Calculated properties

When an In atom (bonded to 5 O at 2.05 to 2.27 Å) in amorphous InGaZnO4 (a-InGaZnO4) (non-defective cell, melt-quench realization 6) is calculated with r2SCAN meta-GGA (remark: such values missed their lab check, which had only other elements; a learned potential made the glass; the sign means little, as η is near 1), the indium-115 quadrupolar coupling C_Q is -209 MHz and the electric-field-gradient (EFG) asymmetry η is 0.94.